First-principles data

formula, symmetry, method, remark, formation energy [eV/atom]
ordered CdS₀.₆Te₀.₄, Imm2, TPSS, doubtful: it includes the strain energy of another functional's geometry, -0.50
CaLaCo₄Ge₄, P4/mmm, PBEsol, -, -0.57
Al₈PNAs₂Bi₂Sb₂, Pm, PBEsol, -, -0.14
K₃Ag₃Sb₂, R3̄m, r2SCAN, -, -0.43
Na₃Tl₂Br₅, C2/m, rev-vdW-DF2, doubtful: it includes the strain energy of another functional's geometry, -1.52
Ti4NiZn, P4/mmm, PBEsol, -, -0.25
Ti5Zn2Ga5, C2/m, AM05, doubtful: it includes the strain energy of another functional's geometry, -0.41
Al₆S₂OSe₆, Imm2, MACE-MPA-0 (machine-learned potential), -, -1.11